Simulation summary

1. Sc4AlGaN6 in Cm, No. 8: r2SCAN meta-GGA (remark: doubtful: it includes the strain energy of another functional's geometry) mixing energy relative to Sc5GaN6 and Al5GaN6 in the C2/m structure 48.29 meV per atom
2. Sc2Al3GaN6 in Cm, No. 8: r2SCAN meta-GGA (remark: doubtful: it includes the strain energy of another functional's geometry) mixing energy relative to Sc5GaN6 and Al5GaN6 in the C2/m structure 102.2 meV per atom